formula & symmetry & functional & remark & result \\
\hline
Rb4Hg3Cl10 & I4/mmm, #139 & HSE & - & calculated direct gap Eg^dir 2.66 eV; calculated Eg (with SOC) 1.01 eV; calculated SOC-corrected minimum direct gap 2.61 eV \\
CsRb2Au3 & P4/mmm & r²SCAN & - & electron effective mass for density of states calculations 0.53 m_e; conduction band effective density of states Nc at 300 K 9.8e+18 per cm³; spacing of the two lowest CBs 1.02 eV; mh* 0.21 m_e; mh* (DOS) 0.20 m_e; effective density of states in the valence band at 300 K 2.2e+18 per cm³ \\
NbSeS & P-3m1, #164 & r2SCAN+rVV10 & - & average Bader charge of Nb 1.63 e; average Bader charge of Se -0.74 e; average Bader charge of S -0.89 e \\
TaCrSi & Pnma, #62 & r²SCAN & With all its spins parallel, the crystal lies 126 meV per spin above this order in r2SCAN, which is far less than in the model. So its spins don't follow the model, and none of these values can be relied on & site-averaged Cr spin moment (incl. induced contributions) 2.14 μB \\